amorphous InGaZnO4 (cooled at 270 K/ps), In atom (bonded to 4 O; 3.66 Å from the defect) at an O vacancy (charge +2; the missing O was bonded to 1 In, 1 Ga and 1 Zn; nearest metals In at 1.9 Å, Zn at 2.0 Å, Ga at 2.5 Å, Ga at 3.1 Å and Ga at 3.3 Å); r2SCAN meta-GGA (remark: not checked against measurements; a learned potential made the glass; without the cell's charged background, about 0.2 eV higher per unit of positive charge; with the core hole its sign may differ); initial-state In 1s binding-energy shift (relative to its element's mean in the defect-free film): 0.24 eV; initial-state In 1s binding-energy shift (relative to the same atom without the defect): 0.04 eV